DFT results

Within r2SCAN+rVV10, orthorhombic ordered FeTe0.25Se0.75 (space group Amm2, no. 38) is found to have a vibrational contribution to the free energy at 50 K of 30 meV per atom, a vibrational contribution to the free energy at 100 K of 25 meV per atom, a vibrational contribution to the free energy at 200 K of 5 meV per atom, a vibrational contribution to the free energy at 298 K of -27 meV per atom, a vibrational contribution to the free energy at 600 K of -166 meV per atom and a vibrational contribution to the free energy at 1000 K of -409 meV per atom.
Within r2SCAN + SOC, holes in alpha-HgI2 (space group P42/nmc) is found to have a maximum PF/τ at 300 K with a Seebeck coefficient of at least 100 μV/K in magnitude of 3.0 ×10¹⁰ W/(m K² s) and a maximum PF/τ at 600 K with a Seebeck coefficient of at least 100 μV/K in magnitude of 12 ×10¹⁰ W/(m K² s).
Rb2ZrF6 (space group P-3m1) was studied in r2SCAN meta-GGA, where its rms thermal displacement of Rb atoms parallel to c at 298 K equals 0.147 Å, its rms thermal displacement of Rb atoms normal to the c axis at 298 K equals 0.140 Å, its rms thermal displacement of Zr atoms parallel to c at 298 K equals 0.118 Å, its rms thermal displacement of Zr atoms normal to the c axis at 298 K equals 0.107 Å, its rms thermal displacement of F atoms parallel to c at 298 K equals 0.170 Å and its rms thermal displacement of F atoms normal to the c axis at 298 K equals 0.171 Å.
Within r2SCAN meta-GGA, tetragonal Hf2ZrNi4Bi2Sb2 (space group I-42m, no. 121) is found to have an rms thermal displacement of Hf atoms parallel to c at 298 K of 0.064 Å, an rms thermal displacement of Hf atoms normal to the c axis at 298 K of 0.065 Å, an rms thermal displacement of Zr atoms parallel to c at 298 K of 0.070 Å, an rms thermal displacement of Zr atoms normal to the c axis at 298 K of 0.063 Å, an rms thermal displacement of Ni atoms parallel to c at 298 K of 0.072 Å and an rms thermal displacement of Ni atoms normal to the c axis at 298 K of 0.071 Å.
Within r2SCAN meta-GGA, monoclinic ordered Ga0.75Al0.25N (space group Cm, no. 8) is found to have a wavenumber shift per unit pressure of the highest-lying mode of 4.4 cm-1/GPa, a γ_i of the highest-frequency mode of 1.23, a γ_min for phonon modes with ω ≥ 50 cm-1 of -0.2 and a bulk modulus B of 201 GPa.
Electrons in Cu2InAlSe4 (space group I-42m) was studied in r2SCAN + SOC (remark: The undoped crystal's own electrons and holes change the coefficient by 10 μV/K or more up to 10¹⁸ per cm³ at 600 K and up to 10¹⁹ at 900 K, and the second set's often at heavier doping and lower temperature too. Those values hang on the gap, and on giving electrons and holes the same relaxation time. r2SCAN usually makes a gap too narrow. HSE06 gives these bands a gap of 1.14 eV), where its thermoelectric power at 900 K and a carrier density of 1e+18 cm⁻³ equals -179 uV/K, its thermoelectric power at 900 K and a carrier density of 1e+19 cm⁻³ equals -181 uV/K and its thermoelectric power at 900 K and a carrier density of 1e+20 cm⁻³ equals -104 uV/K.
rhombohedral Co2InSnO6 (space group R3, no. 146) was studied in r2SCAN+U (remark: without LO-TO splitting), where its highest optical phonon frequency at Γ equals 659 cm^-1.
hexagonal WAl5 (space group P6322, no. 182) was studied in PBEsol + SOC, where its ħω_p equals 3.9 eV, its root-mean-square Fermi velocity equals 0.73 ×10⁶ m/s, its ω_log equals 25 meV, its λ-weighted rms phonon frequency √⟨ω²⟩ equals 30 meV, its Eliashberg function moment 2∫ω α²F(ω) dω equals 150 meV² and its energy below which phonons contribute 50% of the EPC constant λ equals 26 meV.
Within r2SCAN + SOC, electrons in hexagonal KZnAs (space group P63/mmc, no. 194) is found to have a thermoelectric power at 900 K and a carrier density of 1e+18 cm⁻³ of -383 uV/K, a thermoelectric power at 900 K and a carrier density of 1e+19 cm⁻³ of -209 uV/K and a thermoelectric power at 900 K and a carrier density of 1e+20 cm⁻³ of -127 uV/K.
Within r2SCAN+rVV10, monoclinic AgGaTeSe (space group Cc, no. 9) (at 300 K) is found to have a κ_L,a of 0.97 W/m·K, a lattice contribution to the b-axis thermal conductivity of 0.90 W/m·K and a phonon thermal conductivity parallel to c of 0.98 W/m·K.
rhombohedral ScRhF6 (space group R-3, no. 148) was studied in r2SCAN meta-GGA, where its high-frequency dielectric constant equals 2.81, its ionic dielectric constant ε_ion equals 3.42, its real part of the refractive index equals 1.68, its refractive index anisotropy (Δn) equals 0.048, its sub-bandgap reflectance equals 0.064 and its electronic polarizability α_e equals 9.51 Å³ per formula unit.
Ba2MnAs2 (space group Ibam) was studied in r2SCAN+rVV10 and PBEsol+U, where its wavenumber of the most intense infrared band equals 99 cm^-1, its intensity of the strongest IR band equals 259 km/mol, its infrared intensity sum equals 1199 km/mol and its highest polar LO phonon frequency equals 221 cm^-1.